Calculations on CoFe₇ (R3̄m) with SCAN+rVV10 yield a net magnetization of 2.51 μB per atom.

Calculations on MnLiSb (P4/nmm) with DFT (r2SCAN) (remark: not the ground state) yield a net magnetization of 1.64 μB per atom.

Calculations on AgTbTe₂ (P4̄2₁m) with HSEsol yield a net magnetization of 0.00 μB per atom.

Calculations on MnRh2Ga (Fm-3m) (+0.75% uniaxial strain along [001]) with HSEsol yield a net magnetization of 1.18 μB per atom.

Calculations on CaOsRuO6 (P312) (on the lattice of SrOsRuO6) with DFT (LDA) yield a net magnetization of 0.00 μB per atom.

Calculations on PtPdNi4 (F-43m) with PBEsol+SOC (remark: doubtful) yield a net magnetization of 0.48 μB per atom.

Calculations on NiPt₂Co (P2/m) with DFT (LDA) yield a net magnetization of 0.76 μB per atom.

With DFT-PBEsol, we obtain for HgMn₂Mg₃Se₆ (P3m1) (remark: not the ground state) a net magnetization of 0.83 μB per atom.